compound & symmetry & case & functional & remark & result \\
\hline
Ru-Al compound RuAl & I4$_1$/amd & - & HSE12s+SOC & - & density of states within about 0.2 eV of the Fermi energy 0.500 states/eV per atom; average electron speed at the Fermi level 4.341 10⁵ m/s \\
nickel arsenide NiAs$_2$ & Pnnm & keeping the NiP$_2$ lattice & DFT-r2SCAN & - & density of states within about 0.2 eV of the Fermi energy 0.259 states/eV per atom; Drude plasma energy ħω_p averaged over directions 4.158 eV \\
Ta2Pd & P4/nmm & - & rMS-RPBEl & - & density of states within about 0.2 eV of the Fermi energy 0.808 states/eV per atom \\
ordered Hf$_{0.5}$Zr$_{1.5}$Ni & P4mm & - & AM05 & - & density of states within about 0.2 eV of the Fermi energy 0.887 states/eV per atom \\
CaRhGeSi$_2$ & I4mm & - & AM05 & - & density of states within about 0.2 eV of the Fermi energy 0.377 states/eV per atom \\
Hf$_2$PbC MAX phase & - & - & DFT-r2SCAN & - & density of states within about 0.2 eV of the Fermi energy 0.362 states/eV per atom \\
Mg-Ni-Ga compound MgNi$_2$Ga & P4/mmm & - & DFT-PBEsol & - & density of states within about 0.2 eV of the Fermi energy 0.555 states/eV per atom; average electron speed at the Fermi level 4.902 10⁵ m/s; Voigt–Reuss–Hill shear modulus 44.75 GPa; aggregate Young's modulus Y (VRH) 119.5 GPa; single-crystal elastic constant C11 146.2 GPa; single-crystal elastic constant C12 116.2 GPa \\
Mn2CoGa & F-43m & - & DFT-r2SCAN & - & density of states within about 0.2 eV of the Fermi energy 0.253 states/eV per atom; average electron speed at the Fermi level 6.679 10⁵ m/s; spin polarisation near the Fermi level 67.83 %; maximum site-projected spin moment 3.675 Bohr magnetons \\
IIn₃STe & P3m1, #156 & on the lattice of In3TeSeS & DFT-r2SCAN & doubtful & density of states within about 0.2 eV of the Fermi energy 0.372 states/eV per atom \\
BaTlSe6I & P-6m2 & - & HISS+SOC & doubtful & density of states within about 0.2 eV of the Fermi energy 0.248 states/eV per atom \\
Pt-Cu-Al compound PtCuAl$_2$ & Cm & - & DFT-HSE06 & - & density of states within about 0.2 eV of the Fermi energy 0.187 states/eV per atom; average electron speed at the Fermi level 9.752 10⁵ m/s \\
Ta-Pt compound TaPt$_5$ & Cmmm & - & DFT-HSE06 & - & density of states within about 0.2 eV of the Fermi energy 0.545 states/eV per atom \\